DFT results

formula & symmetry & system & theory & remark & result \\
\hline
Zr2Te & P63/mmc & - & LDA (VWN) & - & density of states within about 0.2 eV of the Fermi level 0.478 states/eV per atom \\
Hf2S2SeTe & Pm & ordered Pm structure with 40% unlike-atom pairs & rVV10 & doubtful: a label or description may not fit the structure that was computed & energy relative to the Pm order with 60% unlike pairs -7.429 meV/atom \\
W2Ru5Cu & Amm2 & - & GGA-PBEsol & - & density of states within about 0.2 eV of the Fermi level 0.793 states/eV per atom; shear modulus (Hill average) 155.3 GPa; Young's modulus (Hill average) 401.2 GPa; Poisson's ratio (Hill average) 0.291; longitudinal speed of sound in a polycrystal 6.087 km/s; transverse speed of sound in a polycrystal 3.302 km/s \\
TcPdO4 & P21/c & ε_biax = +1.5% in the (001) plane & r²SCAN & - & volume 11 Å³/atom \\
Ta3Rh5 & Cmmm & -2.4% biaxial strain in the (010) plane & mBEEF & - & density of states within about 0.2 eV of the Fermi level 0.704 states/eV per atom \\
TiRh2Al5 & Cm & same cell size and shape as TiNi2Al5 & TM & - & density of states within about 0.2 eV of the Fermi level 0.526 states/eV per atom \\
LiPtPd2 & P4/mmm & - & RPA@r2SCAN & - & energy of formation -0.3 eV/atom \\
SnZn5Se5Te & P3m1 & - & PET-MAD-S 1.6 (machine-learned potential) & without LO-TO splitting & top optical phonon 239 cm-1 \\
Pd6PTe2 & I4mm & - & HSE & - & theoretical band gap 0.0 eV \\
C4H10NO5Re & Pca21 & under 1 GPa pressure & HSEsol+SOC & - & theoretical band gap 5.2 eV \\
Nb5In3 & Cmmm & same cell size and shape as Hf5In3 & PET-OMAD-S (machine-learned potential) & - & bulk modulus 85 GPa \\
UNiCu4 & F-43m & - & r²SCAN & - & bulk modulus 164 GPa \\
CoGe2 (cobalt digermanide) & C2/m & - & PET-OMat-S (machine-learned potential) & - & bulk modulus 120 GPa \\
Ba5ZnCd5 & Amm2 & ε_biax = +1% in the (001) plane & r²SCAN & - & volume 36 Å³/atom \\
Zr2CoGe2 & C2/m & under 20 GPa pressure & OFR2 & - & density of states within about 0.2 eV of the Fermi level 0.533 states/eV per atom \\
ZnS2C2Se6F6 & R-3 & under 2 GPa pressure & r2SCAN+D3(BJ) & - & change in volume -9.434 % \\
Ti5TaSb2 & P-4m2 & -2% uniaxial strain along [001] & AM05 & doubtful: the average over energy may be far from the value at the Fermi level itself, and can even change the other way & density of states within about 0.2 eV of the Fermi level 1.558 states/eV per atom \\
SrAu2Ga2 & P4/nmm & under 3 GPa pressure & LDA & - & volume 20 Å³/atom \\
CsICl6 & R-3 & ε_biax = -1.5% in the (0001) plane & r²SCAN & - & hole mass (harmonic mean over directions) 2.372 m_e; median energy of the optical transitions 4.896 eV; energy relative to the unstrained cell 1.557 meV/atom; mean in-plane stress, positive in tension -0.388 GPa \\
Ba6ZrO8 & Fm-3m & under +4.5% shear between [110] and [001] & GGA-PBEsol & - & theoretical band gap 2.6 eV \\
SnCd5Se3TeS2 & Cm & - & GGA-PBEsol & - & density 6.778 g/cm³; mean distance to the nearest neighbour 2.758 Å; lattice constant a 13.23 Å; lattice constant b 4.025 Å; lattice constant c 11.27 Å; β of the conventional cell 115.1 ° \\
PbHgZn2Se4 & P3m1 & - & TASK & - & theoretical smallest direct gap 1.905 eV \\
In2AlGaSe6 & P1 & +0.75% strain applied along the [001] axis & GGA-PBEsol & - & volume 27 Å³/atom \\
GdAgOS & P4/nmm & on the lattice of GdAgOSe & HSE & - & hole mass (harmonic mean over directions) 0.653 m_e; largest spin moment on one atom 6.942 μB \\
Mg2GeSn3O6 & Cm & same cell size and shape as Mg2CdSn3O6 & GGA-PBEsol & - & mean electron mass 0.67 m_e \\
MnFe8Co3Pt4 & P4mm & - & GGA-PBEsol & - & energy of formation -0.1 eV/atom \\
Sr2GeO4 (strontium orthogermanate) & P21/c & - & GGA-PBEsol & doubtful & hole mass (harmonic mean over directions) 5.021 m_e \\
Re3Pt12Co & P4/mmm & - & PET-OMat-S (machine-learned potential) & - & shear modulus (Hill average) 86.88 GPa; Young's modulus (Hill average) 233.2 GPa; elastic constant C11 329.5 GPa; elastic constant C12 202.4 GPa; elastic constant C13 203.3 GPa; elastic constant C33 334.7 GPa \\
Rh2Co3PtAl2 & Pmmm & - & GGA-PBEsol & - & net moment 0.6 μB/atom \\
Rh5TlAl4 & P4/mmm & - & r2SCAN+SOC & - & volume 14 Å³/atom \\
Co9Cu5 & Amm2 & ε_biax = +3.6% in the (001) plane & GGA-PBEsol & - & density of states within about 0.4 eV of the Fermi level 1.028 states/eV per atom; spin polarisation near the Fermi level -65.37 %; largest spin moment on one atom 1.618 μB; mean in-plane stress, positive in tension 11.18 GPa \\
Ag9Li & Pmmm & - & r2SCAN+SOC & - & energy of formation 0.0 eV/atom \\